Computed values

HSE06 on r²SCAN geometries gives an O atom (bonded to 3 In and 1 Zn; 2.57 Å from the defect) at an O vacancy holding two H (charge 0; as two H on metals; the missing O was bonded to 4 In; nearest metals In at 2.1 Å, In at 2.3 Å, In at 2.3 Å, In at 2.5 Å and Zn at 3.5 Å) in InGaZnO4 in a low-density amorphous state at 5.53 g/cm³ (remark: such values missed their lab check; a learned potential made the glass; the structure isn't a minimum in HSE06) a quadrupole coupling C_Q of ¹⁷O of 3.35 MHz.